Ta₂TiBaO₈ in P3̄m1, with the lattice vectors of BaTiV₂O₈
functional: HSE06 hybrid DFT
lowest zone-center optical phonon frequency (negative if imaginary): -130.2 cm-1

CuIr₂Hf in P4/mmm
functional: r2SCAN meta-GGA
lowest zone-center optical phonon frequency (negative if imaginary): 111.5 cm-1

MgO2 in Pa-3
functional: AM05
lowest zone-center optical phonon frequency (negative if imaginary): 219.2 cm-1

GaAlIn₂Te₆ in P1
functional: DFT (PBEsol)
remark: doubtful
me*: 0.31 m_0

Zn₃Be₃S₅Se in P3m1, under biaxial strain of +2% in the (0001) plane, other dimensions fixed
functional: DFT (PBEsol)
remark: without LO-TO splitting
highest optical phonon frequency at Γ: 608 cm-1

Ca4Bi2O in I4/mmm, +3% shear strain between [100] and [001]
functional: DFT (PBEsol)
remark: doubtful
ε(0): 34

VWTi2Si4 in Pmm2
functional: r2SCAN meta-GGA
heat of formation: -0.3 eV/atom

Bi3O4Br in P4/mmm
functional: DFT (PBEsol)
me*: 0.25 m_0